Computed values

When the V-Co-Rh-Ga compound VCoRhGa (space group F$\bar{4}$3m) is calculated with r2SCAN, the mean atomic spin moment of vanadium including its induced spin density is 0.30 Bohr magnetons and the mean atomic spin moment of cobalt including its induced spin density is 1.69 Bohr magnetons. When rubidium cobalt oxide (RbCoO$_{2}$) (space group I$\bar{4}$2d) is calculated with r2SCAN, the mean atomic spin moment of cobalt including its induced spin density is 3.44 Bohr magnetons. When sodium manganese fluoride (Na$_{6}$MnF$_{8}$) (space group Fm$\bar{3}$m) is calculated with r2SCAN+U, the mean atomic spin moment of manganese including its induced spin density is 5 Bohr magnetons. We ran r2SCAN+U on ZnVF6 (space group P-1) and found that its mean atomic spin moment of vanadium including its induced spin density is 1 Bohr magnetons. We ran r2SCAN on FeCo2Al3 (space group P4/mmm) (remark: With all its spins parallel, the crystal lies 19 meV per spin above this order in r2SCAN, which is far more than in the model. So its spins don't follow the model, and none of these values can be relied on) and found that its mean atomic spin moment of iron including its induced spin density is 2.08 Bohr magnetons and its mean atomic spin moment of cobalt including its induced spin density is 0.45 Bohr magnetons. We ran r2SCAN on cesium zinc palladium fluoride (Cs$_{2}$ZnPdF$_{6}$) (space group Fm$\bar{3}$m) and found that its mean atomic spin moment of palladium including its induced spin density is 2 Bohr magnetons. We ran r2SCAN on the Hf-Cr-Al compound HfCrAl (space group Imma) (remark: With all its spins parallel, the crystal lies 251 meV per spin above this order in r2SCAN, which is far more than in the model. So its spins don't follow the model, and none of these values can be relied on) and found that its mean atomic spin moment of chromium including its induced spin density is 11.89 Bohr magnetons. When francium manganese sulfide (Fr$_{2}$MnS$_{2}$) (space group Ibam) is calculated with r2SCAN, the mean atomic spin moment of manganese including its induced spin density is 4.86 Bohr magnetons. We ran r2SCAN on rubidium manganese oxide (Rb$_{3}$MnO$_{3}$) (space group P2$_{1}$/c) and found that its mean atomic spin moment of manganese including its induced spin density is 3.94 Bohr magnetons. We ran r2SCAN on the Hf-Co-Zn compound HfCo$_{2}$Zn (space group P4/mmm) (remark: With all its spins parallel, the crystal lies 14 meV per spin above this order in r2SCAN, which is far less than in the model. So its spins don't follow the model, and none of these values can be relied on) and found that its mean atomic spin moment of cobalt including its induced spin density is 0.60 Bohr magnetons. When YTiIr2 (space group Fm-3m) is calculated with r2SCAN, the mean atomic spin moment of iridium including its induced spin density is 0.33 Bohr magnetons. When Eu1 P1 Rb1 Se4 (space group P2$_{1}$/m) is calculated with r2SCAN+U, the mean atomic spin moment of europium including its induced spin density is 6.97 Bohr magnetons. We ran r2SCAN+U on FrEuBr3 (space group Cmcm) and found that its mean atomic spin moment of europium including its induced spin density is 6.96 Bohr magnetons. We ran r2SCAN on the Ru-Zn compound RuZn$_{2}$ (space group I4$_{1}$/amd) and found that its mean atomic spin moment of ruthenium including its induced spin density is 0.95 Bohr magnetons. We ran r2SCAN+U+rVV10 on potassium copper vanadium chloride (KCuVCl$_{6}$) (space group C2) and found that its mean atomic spin moment of copper including its induced spin density is 1 Bohr magnetons and its mean atomic spin moment of vanadium including its induced spin density is 2 Bohr magnetons. We ran r2SCAN+U on Ge1 O4 V1 (space group I4$_{1}$md) and found that its mean atomic spin moment of vanadium including its induced spin density is 1 Bohr magnetons.